Computed values

Within r²SCAN, CaCeBiAuO6 [Pm] is found to have a shear modulus of 36 GPa and a Young's modulus of 95 GPa.

Within r²SCAN, Ti5SiSb2 [Cmcm] is found to have a calculated band gap of 0.00 eV.

Co4Pd6Pt4Be [I4/mmm] was studied in r²SCAN, where its largest atomic moment equals 2.16 μB, its magnetisation equals 0.57 T, its size of the spin polarisation at Fermi level equals 48 % and its lead of parallel spins over the best other order equals 9 meV per magnetic atom.

BaPF [P2_1/m] was studied in r²SCAN, where its net moment equals 0.00 μB/atom.